Simulation summary

Crystal & Theory & Result \\
\hline
CeO₂(110) (Fm3̄m)/Sb₂S₃(100) (Pnma) heterostructure & r²SCAN+rVV10 with HSE06 band edges & valence band offset (CeO₂ relative to Sb₂S₃) -1.84 eV; conduction band offset (CeO₂ relative to Sb₂S₃) -0.146 eV \\
Ta₂O₅(100) (C2/c)/HfZrO₄(102̄) (P2₁) [ferroelectric hafnia (210)] heterostructure & r²SCAN+rVV10 with HSE06 band edges & valence band offset (Ta₂O₅ relative to HfZrO₄) -0.271 eV; conduction band offset (Ta₂O₅ relative to HfZrO₄) -1.30 eV \\
1L-HfSe₃/1L-GeBi₂Te₄ & r²SCAN+rVV10 with HSE06 band edges & conduction band offset (HfSe₃ relative to GeBi₂Te₄) 0.0511 eV \\
TiRu(110) (Pm3̄m)/CdS(110) (F4̄3m) junction & r²SCAN+rVV10 & minimum distance across the interface d_min 2.44 angstrom; interface dipole potential step ΔV 0.402 eV \\